Calculated properties

When Bi4Ru2O11 (space group P-1) is calculated with DFT (r2SCAN), the rms displacement at 298 K (O, a) is 0.091 Å, the rms displacement at 298 K (O, b) is 0.087 Å and the rms displacement at 298 K (O, c) is 0.099 Å.
We ran DFT (r2SCAN) on KNa3O5W (space group #12) and found that its rms displacement at 298 K (K, a) is 0.125 Å, its rms displacement at 298 K (K, b) is 0.132 Å, its rms displacement at 298 K (K, c) is 0.119 Å, its rms displacement at 298 K (Na, a) is 0.123 Å, its rms displacement at 298 K (Na, b) is 0.115 Å and its rms displacement at 298 K (Na, c) is 0.110 Å.